Computed values

Calculations on Li8GeO6 [P63cm] with r2SCAN (remark: signs depend on the cell's orientation) yield a Pockels coefficient (r33) of 1.09 pm/V, a Pockels coefficient (r13) of -0.91 pm/V and a Pockels coefficient (r51) of -0.74 pm/V.
Calculations on Sr3CaSn4O12 [Pm] with r2SCAN (remark: signs depend on the cell's orientation) yield a Pockels coefficient (r62) of 0.25 pm/V, a Pockels coefficient (r11) of -0.23 pm/V, a Pockels coefficient (r42) of 0.23 pm/V, a Pockels coefficient (r21) of 0.15 pm/V, a Pockels coefficient (r51) of 0.15 pm/V and a Pockels coefficient (r13) of 0.14 pm/V.
With r2SCAN, we obtain for LaYO2(CN2) [P3m1] (remark: signs depend on the cell's orientation) a Pockels coefficient (r22) of 0.93 pm/V, a Pockels coefficient (r51) of -0.85 pm/V, a Pockels coefficient (r13) of 0.40 pm/V and a Pockels coefficient (r33) of 0.08 pm/V.
Calculations on ZnInGaTe3S [P1] with r2SCAN and r2SCAN+rVV10 (remark: signs depend on the cell's orientation) yield a Pockels coefficient (r52) of -4.93 pm/V, a Pockels coefficient (r41) of -4.93 pm/V, a Pockels coefficient (r63) of -4.56 pm/V, a Pockels coefficient (r22) of -1.04 pm/V, a Pockels coefficient (r53) of -0.90 pm/V and a Pockels coefficient (r21) of 0.85 pm/V.
With r2SCAN, we obtain for TaMnFeGe [F-43m] (remark: signs depend on the cell's orientation) a Pockels coefficient (r41) of -0.14 pm/V.
With r2SCAN, we obtain for Ag2BeGeSe4 [I-4] (remark: signs depend on the cell's orientation) a Pockels coefficient (r41) of -5.50 pm/V, a Pockels coefficient (r63) of -4.65 pm/V, a Pockels coefficient (r13) of -2.85 pm/V and a Pockels coefficient (r51) of -2.39 pm/V.
With r2SCAN, we obtain for LiSrB3S6 [Cc] (remark: signs depend on the cell's orientation) a Pockels coefficient (r13) of -0.47 pm/V, a Pockels coefficient (r33) of -0.45 pm/V, a Pockels coefficient (r23) of 0.43 pm/V and a Pockels coefficient (r53) of 0.15 pm/V.
With r2SCAN, we obtain for CaAlSiH [P3m1] (remark: signs depend on the cell's orientation) a Pockels coefficient (r33) of -8.87 pm/V, a Pockels coefficient (r51) of -0.61 pm/V, a Pockels coefficient (r22) of 0.35 pm/V and a Pockels coefficient (r13) of -0.17 pm/V.
Calculations on Mg3In2S6 [R3] with r2SCAN and r2SCAN+rVV10 (remark: signs depend on the cell's orientation) yield a Pockels coefficient (r13) of 1.70 pm/V, a Pockels coefficient (r11) of -1.63 pm/V, a Pockels coefficient (r33) of -0.77 pm/V, a Pockels coefficient (r51) of 0.67 pm/V, a Pockels coefficient (r22) of -0.14 pm/V and a Pockels coefficient (r41) of 0.08 pm/V.
Calculations on KNdGeS4 [P21] with r2SCAN and r2SCAN+rVV10 (remark: signs depend on the cell's orientation) yield a Pockels coefficient (r22) of -3.11 pm/V, a Pockels coefficient (r32) of 1.29 pm/V, a Pockels coefficient (r12) of 0.96 pm/V, a Pockels coefficient (r52) of -0.79 pm/V, a Pockels coefficient (r43) of 0.56 pm/V and a Pockels coefficient (r61) of 0.38 pm/V.
With r2SCAN, we obtain for CaCu2SiSe4 [I-42m] (remark: signs depend on the cell's orientation) a Pockels coefficient (r41) of 2.68 pm/V and a Pockels coefficient (r63) of 1.31 pm/V.
Calculations on MgZnF4 [Pnc2] with r2SCAN (remark: signs depend on the cell's orientation) yield a Pockels coefficient (r23) of -0.42 pm/V, a Pockels coefficient (r51) of 0.38 pm/V, a Pockels coefficient (r42) of -0.16 pm/V, a Pockels coefficient (r13) of 0.10 pm/V and a Pockels coefficient (r33) of 0.07 pm/V.